Calculated properties

compound, symmetry, method, remark, result
Ga3CrV5N3, C2/m, r2SCAN, -, K_0 156 GPa
BaGa2MoS6, P21, r2SCAN, -, volume per atom 25 Å3/atom
Ti5SiSb2H2, I4/mcm, r2SCAN, the magnetic order is undecided, highest magnetic moment on any atom 0.11 μ_B; spontaneous magnetization 0.07 T; magnitude of the spin polarisation P at the Fermi energy 16 %; ferromagnetic stabilization energy relative to the lowest competing magnetic order 2.8 meV per magnetic atom
Mn3Ni2Cd3O8, C222, r²SCAN+U, -, K_0 165 GPa